DFT results

SrMgZn2 (R-3m), (11-20) surface, 9.2 Å film
functional: PBEsol
DOS within ~0.2 eV of EF: 0.591 states/eV per atom

trigonal PbBAsO5 (P3_1), neutral oxygen vacancy defect (site 3 of 5), 24-atom cell, from the pure elements
functional: r2SCAN
formation enthalpy: 1.72 eV